Computed values

PBE0-D3(BJ)//ωB97X-D3(BJ) gives the W(CO)3(N2)⁻ + CO channel of dissociative attachment to W(CO)4(N2) in the gas phase (remark: not checked against measurements) a thermochemical threshold Eth(0 K) of 0.12 eV.
transition-state theory on optB88-vdW//r²SCAN+rVV10 predicts that dicarbonyl(methylcyclopentadienyl)(nitrosyl)molybdenum adsorbed on a full inhibitor layer of acetylacetone (enol) (bound by Hacac → C5H7O2* + ½ H2; 3.3 per nm²) on bare Mo(110) (1.54 nm² cell, gas at 10 Pa) (remark: not checked against measurements; with estimated vibrations) has a log10 of the equilibrium fractional coverage by the intact molecule at 250 °C, ignoring reactions of -7.4.
LAK on r²SCAN geometries gives a Zn atom (bonded to 4 O; to 5 O without the defect; 3.63 Å from the defect) at interstitial H (charge -1; as H on metal; nearest metals Zn at 1.6 Å, Zn at 1.7 Å, Ga at 2.7 Å, In at 2.9 Å and In at 3.3 Å) in melt-quenched amorphous InGaZnO4 (quench rate 3 K/ps) (remark: such values missed their lab check; a learned potential made the glass; usually not the lowest form at this charge) a nuclear quadrupole coupling constant C_Q of ⁶⁷Zn of 21.8 MHz.
PBE0-D3(BJ) predicts that gaseous GeCl(NH2)3 has a dipole moment of 0.39 D, a HOMO eigenvalue of -7.79 eV, a calculated E_gap (HOMO-LUMO) of 7.18 eV, a ZPVE of 209.4 kJ/mol, a standard-state entropy at 298 K of 374 J/(mol K) and a harmonic ν̃ of the most intense IR band of 583 cm^-1.